Within DFT-r2SCAN, a (0 1 0) slab of SrRh2B2 (Fddd, no. 70) (B-terminated, with SrRh2 beneath) is found to have a work function of 3.83 eV.
Within DFT-r2SCAN, a (1 1 1) slab of ThOs2B2 (Fddd, no. 70) (Th-terminated, with B beneath) is found to have a work function of 3.14 eV.
Within DFT-r2SCAN, the (20-1) surface of V3Te4 (C2/m) (ending in Te over VTe) is found to have a work function of 4.91 eV.
A (0001) slab of Laves phase U2Fe3Ge (P6_3/mmc, no. 194) (U-terminated, with Ge beneath) was studied in DFT-r2SCAN, where its work function equals 3.06 eV.
Within DFT-r2SCAN, a (1 0 1) slab of YPd2Si2 (I4/mmm, no. 139) (Pd-terminated, with Si beneath) is found to have a work function of 4.88 eV.
Within DFT-r2SCAN, a (0 1 0) slab of Y2Ti3Si4 (P2_1/c, no. 14) (YTi-terminated, with Si beneath) is found to have a work function of 3.03 eV.
A (10-11) slab of Hf4C3N (R-3m, no. 166) (terminated by half a layer of Hf, with C, Hf, C, Hf and C beneath) was studied in DFT-r2SCAN, where its work function equals 3.96 eV.
Within DFT-r2SCAN, a (1 1 0) slab of cubic Laves phase LaPt2 (Pt-terminated, with LaPt beneath) is found to have a work function of 4.09 eV.
Within DFT-r2SCAN, a (2 1 1) slab of A15 V3Sb (V-terminated, with VSb beneath) is found to have a work function of 4.04 eV.
The (001) surface of orthorhombic CuS (Cmcm) (ending in CuS over Cu) was studied in DFT-r2SCAN, where its work function equals 5.62 eV.
Within DFT-r2SCAN, the (001) surface of HoFe2Ge2 (I4/mmm) (ending in Ho over Ge) is found to have a work function of 2.56 eV.
Within DFT-r2SCAN, a (1 0 0) slab of Y2Al (Pnma, no. 62) (terminated by half a layer of Y, with Y and Al beneath) is found to have a work function of 2.94 eV.
A (1 0 1) slab of Ba2Ir3PdSb4 (P-4m2, no. 115) (terminated by 2 Ba, with IrSb beneath) was studied in DFT-r2SCAN, where its work function equals 1.68 eV.
A (1 0 0) slab of Ca2Fe2Ge2C (C2/m, no. 12) (Ca-terminated, with C beneath) was studied in DFT-r2SCAN, where its work function equals 2.47 eV.
Within DFT-r2SCAN, a (1 0 2) slab of Ba2LaCu2TaO8 (P4/mmm, no. 123) (terminated by half a layer of LaO, with O beneath) is found to have a work function of 4.45 eV.
A (1 0 1) slab of Zr4N3 (I4/mmm, no. 139) (terminated by half a layer of Zr, with ZrN beneath) was studied in DFT-r2SCAN, where its work function equals 2.64 eV.